Crystal, Symmetry, Method, Remark, Result
Sr5VSb4, "C2, #5", DFT (r2SCAN), the magnetic order is undecided, largest atomic moment 1.90 μB; magnetisation 0.02 T
MgBeS2, "Pna21, #33", r2SCANh, -, formation energy -1.42 eV per atom
RuReO4, "P21, #4", DFT (r2SCAN), -, net magnetic moment 0.00 μB per atom
BeH(BH4), "I212121, #24", DFT (r2SCAN), the crystal is unstable, energy to give off H2 0.05 eV per molecule